Computed values

According to HSE06-D3(BJ)//r²SCAN+rVV10, the reaction O-H* + SiH4 → O-SiH3* + H2 (first ligand exchange) on amorphous SiO2 with 4.1 OH/nm² (1.45 nm² slab cell) (remark: not checked against measurements; one patch of a glass that a learned potential made) has an adsorption energy of the reactant before it reacts (negative values mean binding) of -0.41 eV, a reaction energy after desorption of the gaseous product, relative to the separated reactants of -0.78 eV, a ΔE_rxn from the separated reactants to the separated products, at the most favourable site found of -0.96 eV, a reaction energy from separated reactants to adsorbed products, before desorption of -0.84 eV and a desorption energy of the volatile product of 0.05 eV.
According to ωB97M-V//PBE0-D3(BJ), the gas-phase reaction CdMe2 + H2O → CdMe(OH) + CH4 (remark: not checked against measurements; the barrier from the reactants' complex may be much higher) has a one-step barrier height in enthalpy at 298 K with respect to the free reactants of 84.3 kJ/mol, a Δ‡G (one step, 298 K, 1 bar, from separated reactants) of 118 kJ/mol, a Δ‡G (one step, 500 K, 1 bar, from separated reactants) of 142 kJ/mol and a Δ‡G (one step, 700 K, 1 bar, from separated reactants) of 165 kJ/mol.
At the r²SCAN-D4//PBE0-D3(BJ) level, the gas-phase reaction SeHBr → Se + HBr (remark: not checked against measurements) shows a ΔH_rxn at 298 K of 166.8 kJ/mol.
According to HSE06 (partly with r²SCAN force constants) + T-matrix and Boltzmann transport, a vacant O lattice site in zinc monoxide (neutral defects, 1 × 10²⁰ cm⁻³, directionally averaged) (remark: the same calculation in r2SCAN missed its lab check; a lower structure may have been missed; this charge state may not be the stable one) has a drop in κ_lat at T = 300 K of 32 % and an added lattice thermal resistivity Δ(1/κL) at 300 K of 8.7 m K/kW.
At the RPBE level, the asymmetric 68° grain boundary (6 1 -13)/(-6 5 -7) in D022 Al3Ti (remark: not checked against measurements) shows a grain boundary energy (γgb) of 1.24 J/m².
At the rev-vdW-DF2//r²SCAN+rVV10 level, the etch step *RuOCl2 + *Cl → RuOCl3(g) (the Ru is an adatom, and takes Cl from the terrace) on Ru(0001) with 6.0×10¹⁴ cm⁻² Cl adsorbed on the terrace (lateral cell area of 1.01 nm²) (remark: not checked against measurements; the open-shell product is less sure) shows a reaction energy with the separated products as the final state of 4.11 eV, an energy to desorb the gaseous product of 3.98 eV and a ΔE_des of the volatile product from its most stable adsorbed configuration located of 4.36 eV.
According to r²SCAN+rVV10, ZrO2:Lu,Ta (12.5 and 12.5 cat%, respectively) in the monoclinic P21/c phase (fully relaxed, single Zr24Lu4Ta4O64 SQS) has an average transverse effective charge Z*T of Lu of 3.87 e, an average transverse effective charge Z*T of Zr of 5.31 e, an average transverse effective charge Z*T of Ta of 6.31 e and an average transverse effective charge Z*T of O of -2.63 e.
At the HSE06 level, interstitial H near the interface of amorphous Al2O3 on β-Ga2O3(-201) (site in a-Al2O3 at 5.3 Å from interface no. 1, bound to 1 O in the +1 state and to 2 Al in the -1 state) (remark: one site in one model; one charge is only metastable; this method missed its lab check; includes rebonding) shows a 1D configuration coordinate offset ΔQ, charge states +1/0 of 9.8 amu^½ Å.